DFT results

- FeC6O4Cl2·3H2O (C2/c): r2SCAN+U+rVV10 electron band mass 7.20 mₑ
- CaFe4O6 (Cmcm): r2SCAN+U splitting between the top valence band and the next same-spin band 0.00 eV
- C12H14Cl2N2OS (P-1): r2SCAN+rVV10 bulk-to-shear modulus ratio 2.21, longitudinal speed of sound 3.47 km/s, speed of sound (transverse waves) 1.84 km/s, average sound velocity 2.06 km/s, T_D 279 K, glass limit of κ_lat 0.83 W m⁻¹ K⁻¹
- Y2Ni7P4 (Pmn21): r²SCAN N_4d(E_F) of Y in states/(eV·Y atom) 0.49, N_3d(E_F) of Ni in states/(eV·Ni atom) 0.61, N_3p(E_F) of P in states/(eV·P atom) 0.31
- Y3Zn2In2 (C2/m): r²SCAN formation energy -0.51 eV atom⁻¹
- Zr2Co3Ga (P63/mmc): r²SCAN calculated energy gap 0.00 eV
- SiBrCl (Cc): r2SCAN+rVV10 silicon electric field gradient (V_zz) -4.68 ×10²¹ V/m², silicon electric field gradient (EFG) asymmetry parameter 0.68, bromine electric field gradient (V_zz) 46.5 ×10²¹ V/m², bromine electric field gradient (EFG) asymmetry parameter 0.07, abs(C_Q) for Br 347 MHz, position of the highest-frequency peak in the bromine NQR spectrum 174 MHz
- LaRuC2 (Amm2): r²SCAN lanthanum electric field gradient (V_zz) -8.49 ×10²¹ V/m², lanthanum electric field gradient (EFG) asymmetry parameter 0.20, abs(C_Q) for La 42.3 MHz, position of the highest-frequency peak in the lanthanum NQR spectrum 9.02 MHz, ruthenium electric field gradient (V_zz) 13.6 ×10²¹ V/m², ruthenium electric field gradient (EFG) asymmetry parameter 0.87
- CdSn2S2Br2 (C2/m): r2SCAN+rVV10 NN Cd–S separation 2.60 Å, NN Sn–S separation 2.64 Å, NN Cd–Br separation 2.83 Å
- Mn3CrO6 (R-3): r2SCAN+U effective hole mass parallel to the ab plane 6.3 mₑ, effective hole mass along the crystallographic c axis 2.7 mₑ
- ScCoSn (Pnma): r²SCAN formation energy -0.45 eV atom⁻¹
- C12H10Br2N2Zn (P-1): r2SCAN+rVV10 cell volume per atom 11.7 Å³/atom
- K2Ni3PdF12 (R-3m): HSE calculated energy gap 1.99 eV
- Ca2Pd3GaGe4 (P-4m2): r²SCAN Bader partial charge averaged over Ca sites 1.43 e, Bader partial charge averaged over Pd sites -0.80 e, Bader partial charge averaged over Ga sites 0.18 e, Bader partial charge averaged over Ge sites -0.16 e
- MgFe2(PO4)2 (C2/c): r2SCAN+U Fe 3d orbital occupancy per atom 6.2, occupied Fe 3d band center relative to the valence band maximum -3.47 eV, P 3p orbital occupancy per atom 1.0, occupied P 3p band center relative to the valence band maximum -6.65 eV, O 2p orbital occupancy per atom 5.1, occupied O 2p band center relative to the valence band maximum -4.48 eV
- SrMg2Au2Sn2 (R-3m): r²SCAN C11 131 GPa, C12 42.0 GPa, C13 24.9 GPa, C33 77.4 GPa, C44 19.8 GPa, C14 18.6 GPa
- Sc2CoZn3 (R-3m): r²SCAN magnetic moment at the Sc site -0.18 Bohr magnetons, magnetic moment at the Co site 1.52 Bohr magnetons
- RhPd5Zn6 (Cmmm): r²SCAN ρλ figure of merit along the worst transport axis 16.2 ×10⁻¹⁶ Ω m²
- KLiZn2Br6 (C2/c): r2SCAN+rVV10 shifted to the HSE06 gap static refractive index n(0) 1.76, high-frequency dielectric constant 3.08, real refractive index (589 nm) 1.79, birefringence Δn at long wavelengths 0.016, birefringence Δn at 589 nm 0.018, ν_d 31
- GaV4Te4Se4 (F-43m): r2SCAN with spin–orbit coupling Te orbital moment for magnetization along the a axis 0.004 Bohr magnetons, Se orbital moment for magnetization along the a axis 0.005 Bohr magnetons
- C26H24N2O10S2Zn (P-1): r2SCAN+rVV10 NN Zn–O separation 2.03 Å
- Sr2Pd2Ag3 (C2/m): r²SCAN width of the hyperbolic region 0.00 eV, mean interband ε″ (800–2500 nm) 28
- K5CuPoO2 (P4/mmm): r2SCAN+rVV10 K 3p orbital occupancy per atom 6.0, occupied K 3p band center relative to the valence band maximum -14.18 eV, Cu 3d orbital occupancy per atom 9.5, occupied Cu 3d band center relative to the valence band maximum -1.91 eV, Po 6p orbital occupancy per atom 5.3, occupied Po 6p band center relative to the valence band maximum -1.37 eV
- HfAuZn (P-6m2): r²SCAN NN Au–Zn separation 2.58 Å, NN Hf–Au separation 2.99 Å
- Mg4In5Ga (P-1): r²SCAN real dielectric function ε_1(633 nm) -35, imaginary part of the relative permittivity at 633 nm 22
- YNi2Si3 (I4/mmm): r²SCAN NN Ni–Si separation 2.26 Å, NN Y–Si separation 2.97 Å
- Sc6RhIr5 (Cmmm): r²SCAN free-carrier plasma frequency 3.36 eV, Fermi-surface rms average of v_F 5.78 ×10⁵ m/s, ρ_0 × λ 28.5 ×10⁻¹⁶ Ω m², minimum plasma frequency 3.26 eV, maximum Drude plasma frequency 3.49 eV, resistivity scaling figure of merit ρλ for the best axis 27.9 ×10⁻¹⁶ Ω m²
- Mg2Ni6B (Fm-3m): r²SCAN N_3d(E_F) of Ni in states/(eV·Ni atom) 1.07, N_2p(E_F) of B in states/(eV·B atom) 0.11
- Cs4MgCl6 (R-3c): r2SCAN+rVV10 E above hull 21 meV per atom, atomization energy per atom 3.49 eV atom⁻¹, theoretical density 3.38 g/cm3
- Bi2MnS4 (Fd-3m): r2SCAN+rVV10 avg. spin mag. moment per Mn (own + induced) 5 Bohr magnetons
- C14H13N3O6 (P21): r2SCAN+rVV10 C 2p orbital occupancy per atom 2.7, occupied C 2p band center relative to the valence band maximum -4.53 eV, H 1s orbital occupancy per atom 0.6, occupied H 1s band center relative to the valence band maximum -5.69 eV, O 2p orbital occupancy per atom 4.5, occupied O 2p band center relative to the valence band maximum -3.25 eV
- Y2ScAg3 (P4/mmm): r²SCAN Y 4d orbital occupancy per atom 2.2, occupied Y 4d band centre relative to E_F -1.92 eV, Sc 3d orbital occupancy per atom 1.8, occupied Sc 3d band centre relative to E_F -1.70 eV, Ag 4d orbital occupancy per atom 9.7, occupied Ag 4d band centre relative to E_F -5.28 eV